When H interstitial in amorphous In-Si-Zn-O (In:Si:Zn = 3:1:2) (structure 4, 145 atoms per cell) is calculated with HISS + transition-state theory with r2SCAN prefactors (remark: a learned potential made the glass; the activation energy is too high, to judge by measurements on In-Ga-Zn oxides), the activation energy of the defect diffusion coefficient, charge +1, 100–400 °C is 1.00 eV and the log10 of the frequency factor D0 for diffusion in cm²/s, charge +1, 100–400 °C is -2.1.